Relaxed structures from a DFT study of the aqueous equilibrium [Pt(NO3)(H2O)3]⁺ ⇌ [Pt(NO3)(OH)(H2O)2] + H⁺; ligand, in any protonation state: nitrate

They can include metastable forms and fragments. Learned potentials proposed many of the starting structures.

A dissolved species (5 H, 1 N, 6 O and 1 Pt atoms, singlet), relaxed in B3LYP-D4 in a continuum of water:
13
pbc="F F F"
Pt 0.277 -0.485 -0.29
O 0.308 1.513 0.273
N -0.544 2.127 1.019
O -1.513 1.514 1.504
O -0.357 3.323 1.223
O 0.468 -2.345 -0.931
O 1.948 -0.02 -1.398
O -1.378 -1.011 0.789
H -1.645 -0.167 1.24
H -0.413 -2.751 -0.95
H 1.796 0.726 -2.008
H 2.21 -0.773 -1.959
H -1.157 -1.652 1.489

A dissolved species (5 H, 1 N, 6 O and 1 Pt atoms, singlet), relaxed in B3LYP-D4 in a continuum of water:
13
pbc="F F F"
Pt 0.258 -0.498 -0.228
O 0.264 1.544 0.156
N -0.543 2.2 0.919
O -1.461 1.611 1.517
O -0.363 3.409 1.022
O 0.469 -2.414 -0.668
O 1.93 -0.13 -1.365
O -1.403 -0.945 0.876
H -1.64 -0.093 1.324
H -0.276 -2.659 -1.24
H 1.77 0.523 -2.072
H 2.195 -0.954 -1.817
H -1.201 -1.594 1.575

A dissolved species (5 H, 1 N, 6 O and 1 Pt atoms, singlet), relaxed in B3LYP-D4 in a continuum of water:
13
pbc="F F F"
Pt -0.414 0.422 -0.163
O 0.077 -1.354 0.794
N 1.259 -1.815 1.029
O 1.338 -2.892 1.612
O 2.265 -1.179 0.668
O 1.502 1.031 -0.534
O -1.099 2.084 -0.986
O -2.369 -0.119 0.168
H -0.786 2.1 -1.904
H 2.067 0.34 -0.101
H -2.957 0.505 -0.299
H -2.582 -1.003 -0.185
H 1.698 1.88 -0.097

A dissolved species (5 H, 1 N, 6 O and 1 Pt atoms, singlet), relaxed in B3LYP-D4 in a continuum of water:
13
pbc="F F F"
Pt -0.435 -0.335 0.193
O 0.407 1.389 0.831
N 1.08 2.221 0.086
O 1.445 3.258 0.626
O 1.324 1.945 -1.092
O -1.401 -2.082 -0.309
O -1.77 -0.11 1.636
O 0.878 -0.692 -1.413
H -2.111 -2.288 0.329
H -0.805 -2.854 -0.3
H -1.506 0.644 2.185
H 1.613 -1.279 -1.163
H 1.281 0.182 -1.609

A dissolved species (5 H, 1 N, 6 O and 1 Pt atoms, singlet), relaxed in B3LYP-D4 in a continuum of water:
13
pbc="F F F"
Pt -0.407 -0.357 0.202
O 0.423 1.368 0.853
N 1.056 2.227 0.104
O 1.418 3.261 0.652
O 1.269 1.979 -1.087
O -1.357 -2.109 -0.317
O -1.704 -0.184 1.687
O 0.874 -0.663 -1.441
H -2.14 -2.266 0.244
H -0.786 -2.89 -0.199
H -1.525 0.647 2.154
H 1.629 -1.236 -1.218
H 1.25 0.223 -1.635

A dissolved species (5 H, 1 N, 6 O and 1 Pt atoms, singlet), relaxed in B3LYP-D4 in a continuum of water:
13
pbc="F F F"
Pt -0.409 -0.35 0.2
O 0.422 1.382 0.832
N 1.1 2.211 0.088
O 1.461 3.251 0.625
O 1.352 1.932 -1.089
O -1.363 -2.103 -0.305
O -1.712 -0.145 1.676
O 0.878 -0.693 -1.43
H -2.222 -2.182 0.151
H -0.851 -2.891 -0.043
H -1.552 0.708 2.11
H 1.606 -1.299 -1.204
H 1.291 0.18 -1.611

A dissolved species with 12 outer waters (29 H, 1 N, 18 O and 1 Pt atoms, singlet), relaxed in B3LYP-D4 in a continuum of water:
49
pbc="F F F"
Pt -0.113 0.766 -0.606
O 1.27 2.169 -0.144
N 1.455 3.241 -0.868
O 2.453 3.907 -0.576
O 0.672 3.533 -1.76
O -1.401 -0.759 -1.028
O -1.029 1.063 1.164
O 0.911 0.43 -2.37
H -1.976 -1.085 -0.256
H -0.837 -1.574 -1.262
H -0.566 1.78 1.642
H 1.559 -0.307 -2.193
H 0.346 0.169 -3.161
O -0.563 -0.134 -4.481
H -0.407 -1.033 -4.808
H -1.49 -0.141 -4.131
O 4.116 1.992 1.061
H 3.573 2.653 0.591
H 4.185 2.331 1.966
O 2.52 -1.498 -1.508
H 2.771 -1.165 -0.599
H 3.341 -1.783 -1.937
O 0.101 -2.859 -1.369
H 1.008 -2.483 -1.437
H 0.016 -3.145 -0.43
O 3.044 -0.604 0.97
H 3.354 0.329 1.017
H 2.199 -0.638 1.471
O -2.802 -1.924 0.827
H -2.924 -1.324 1.603
H -2.076 -2.532 1.093
O -3.392 2.155 0.21
H -2.55 1.778 0.563
H -4.079 1.802 0.795
O 0.591 -0.9 2.312
H -0.029 -0.212 1.961
H 0.593 -0.787 3.274
O -2.961 -0.023 -3.203
H -3.613 -0.711 -3.403
H -2.525 -0.314 -2.37
O 0.828 2.774 2.627
H 1.168 2.143 3.279
H 1.344 2.595 1.821
O -0.401 -3.25 1.325
H 0.01 -2.461 1.761
H -0.192 -4.01 1.888
O -2.886 -0.026 2.805
H -2.175 0.403 2.264
H -2.442 -0.334 3.609
